Formula & Symmetry & Functional & Remark & Result \\
\hline
NbAlO4 & F-43m, cubic & r²SCAN & doubtful & directionally averaged hole effective mass (harmonic mean) 2.349 m_0 \\
ZnCdLi2As2 & R3m, rhombohedral & r²SCAN & - & directionally averaged hole effective mass (harmonic mean) 0.138 m_0 \\
Pb2CdSSe2 & Cmc21, orthorhombic & r²SCAN & doubtful: two programs disagree under PBEsol & directionally averaged hole effective mass (harmonic mean) 0.339 m_0 \\
Zn3PbO4 & P-4m2, tetragonal & WC & - & directionally averaged hole effective mass (harmonic mean) 1.521 m_0 \\
Bi2Sb2S3Se3 & R3m, rhombohedral & rVV10 & - & directionally averaged hole effective mass (harmonic mean) 0.406 m_0 \\
BeLiP & R-3m, rhombohedral & PBEsol & - & directionally averaged hole effective mass (harmonic mean) 0.335 m_0; Hill shear modulus 54.77 GPa; modulus of elasticity (Hill average) 129.7 GPa; single-crystal elastic constant C11 165.7 GPa; single-crystal elastic constant C12 34.50 GPa \\
Zn2AsN3 & Cmc21, orthorhombic & r2SCAN+D3(BJ) & - & directionally averaged hole effective mass (harmonic mean) 0.931 m_0 \\
Pb2SnCl6 & R-3m & rVV10 & - & directionally averaged hole effective mass (harmonic mean) 1.958 m_0; Hill shear modulus 8.18 GPa; modulus of elasticity (Hill average) 21.70 GPa; single-crystal elastic constant C11 41.72 GPa; single-crystal elastic constant C12 18.67 GPa \\
SiBiS3 & P-31m, trigonal & TASK & - & directionally averaged hole effective mass (harmonic mean) 0.947 m_0 \\
Fr2KScBr2Cl4 & I4/mmm & r²SCAN & doubtful & directionally averaged hole effective mass (harmonic mean) 1.991 m_0 \\
Sn4Se7S & R3m & SCAN+rVV10 & doubtful & directionally averaged hole effective mass (harmonic mean) 0.750 m_0 \\
W2Ta2O11 & R-3m, rhombohedral & rVV10 & doubtful & directionally averaged hole effective mass (harmonic mean) 2.211 m_0 \\
InAgGeO4 & I-4, tetragonal & PBEsol & doubtful & directionally averaged hole effective mass (harmonic mean) 3.158 m_0 \\
PbMgCs2Te4 & I-42m, tetragonal & r²SCAN & - & directionally averaged hole effective mass (harmonic mean) 0.588 m_0 \\
AlGeTe3 & P-31m, trigonal & optB86b-vdW & - & directionally averaged hole effective mass (harmonic mean) 0.303 m_0 \\
TlGeGaF6 & P3, trigonal & TASK & doubtful & directionally averaged hole effective mass (harmonic mean) 5.887 m_0 \\
RuSrCs2O6 & Fm-3m, cubic & MN15-L & doubtful & directionally averaged hole effective mass (harmonic mean) 3.608 m_0 \\
MoBiN3 & Pmc21, orthorhombic & r2SCAN-L & - & directionally averaged hole effective mass (harmonic mean) 0.524 m_0 \\
W2O2I5Br3 & P1 & MVS & doubtful & directionally averaged hole effective mass (harmonic mean) 0.839 m_0 \\
Ag2Cs2SeTe & P4mm, tetragonal & mBJ & doubtful & directionally averaged hole effective mass (harmonic mean) 0.792 m_0 \\
KSeAsS & Cc & HSE06 & - & directionally averaged hole effective mass (harmonic mean) 1.389 m_0; Hill shear modulus 3.85 GPa; modulus of elasticity (Hill average) 10.31 GPa; isotropic Poisson ratio (VRH) 0.340; polycrystalline P-wave velocity 2.373 km s⁻¹; aggregate shear-wave velocity V_S 1.169 km s⁻¹ \\
La2TeSeO6F2 & P1 & SG4 & - & directionally averaged hole effective mass (harmonic mean) 2.359 m_0 \\
Pb4HgS5 & R-3m, rhombohedral & PBEsol & - & directionally averaged hole effective mass (harmonic mean) 0.343 m_0 \\
LaSb2O4Br & P4/mmm & vdW-DF-cx & - & directionally averaged hole effective mass (harmonic mean) 0.700 m_0; Hill shear modulus 42.42 GPa; modulus of elasticity (Hill average) 107.6 GPa; single-crystal elastic constant C11 168.0 GPa; single-crystal elastic constant C12 81.46 GPa \\
ordered AlP0.6Sb0.4 & R3m, rhombohedral & r²SCAN & - & directionally averaged hole effective mass (harmonic mean) 0.300 m_0 \\
AgNa2AsS4 & I-4, tetragonal & PBEsol & - & directionally averaged hole effective mass (harmonic mean) 2.343 m_0; Hill shear modulus 10.23 GPa; modulus of elasticity (Hill average) 27.64 GPa; single-crystal elastic constant C11 57.54 GPa; single-crystal elastic constant C12 29.19 GPa \\
PbOsTaLi & F-43m, cubic & WC & - & directionally averaged hole effective mass (harmonic mean) 0.485 m_0 \\
Rb2MnGeS4 & I-42m & PBEsol & doubtful & directionally averaged hole effective mass (harmonic mean) 1.593 m_0 \\
KBr2Cl & R-3m, rhombohedral & r²SCAN & doubtful & directionally averaged hole effective mass (harmonic mean) 2.095 m_0 \\
Hf4N4At3Br & Fmm2, orthorhombic & rVV10 & doubtful & directionally averaged hole effective mass (harmonic mean) 0.444 m_0 \\
AuAg3Cs6I2 & I4mm, tetragonal & AM05 & - & directionally averaged hole effective mass (harmonic mean) 0.244 m_0; ΔE_mix vs. P4/mmm Cs3Au2I and P4/mmm Cs3Ag2I 1.658 meV atom⁻¹ \\
AlAuZr & F-43m, cubic & LDA & - & directionally averaged hole effective mass (harmonic mean) 0.245 m_0; Hill shear modulus 60.75 GPa; modulus of elasticity (Hill average) 158.8 GPa; single-crystal elastic constant C11 204.0 GPa; single-crystal elastic constant C12 103.2 GPa \\